Simulation summary

| crystal | space group | method | result |
|---|---|---|---|
| La2ZnGa | P4/mmm | r²SCAN | unscreened plasma energy of free electrons 3.52 eV; least unscreened plasma energy over polarisations 3.34 eV; lowest plasmon 12.05 eV; plasmonic quality −ε1/ε2 at 633 nm 0.12; sunlight absorbed by an opaque piece 38 %; daylight through a 10 nm film 19 % |
| CaPd7 | Fm-3m | r²SCAN | interband ε2 (0.5 eV) 117; interband ε2 (0.75 eV) 58; interband ε2 (1 eV) 41; interband ε2 (1.25 eV) 31; interband ε2 (1.5 eV) 19; interband ε2 (2 eV) 16 |